* theta-TaN (11-20) surface (P-6m2), 4.4 Å film: r2SCAN+rVV10 E_vac − E_F 4.36 eV; vs measured: TaN (phase not stated): work function 4.3 eV (film, approximate, gate metal)
* tetragonal Ti5CN4 (001) surface (I4/mmm), 10.6 Å film: LDA E_vac − E_F 2.99 eV
* BaPt2Zn4, (100) slab, about 8 Å thick (on the ordered crystal's own axes), with Mg for the outermost Zn: LDA E_vac − E_F 3.03 eV
* Zr2TaGe2 (P4/mbm), (101) surface, 9.9 Å film: HISS E_vac − E_F 3.86 eV
* tetragonal U2RhC2 (001) surface (I4/mmm), 6.2 Å film: PBEsol E_vac − E_F 3.13 eV
* orthorhombic WRh3 (001) surface (Pmmn), 14.2 Å film: TM E_vac − E_F 5.00 eV
* tetragonal RuRhPt2Al4 (110) surface (P4mm), 10.9 Å film: r2SCAN+SOC E_vac − E_F 4.85 eV
* hexagonal Ni3N (11-20) surface, 6.8 Å film: GAM E_vac − E_F 4.42 eV
* trigonal Ni2In3 (11-20) surface (P-3m1), 6.5 Å film: HSE06 E_vac − E_F 4.35 eV
* Rh2NiSn (Fm-3m), (110) surface, 6.5 Å film: optPBE-vdW E_vac − E_F 4.82 eV
* TaWSi, (010) slab, about 9 Å thick ({100} on the underlying tetragonal axes), with Nb for the outermost Ta: r2SCAN E_vac − E_F 3.84 eV
* TaNb2C2 (R-3m), (11-20) surface, 4.7 Å film: r2SCAN E_vac − E_F 3.52 eV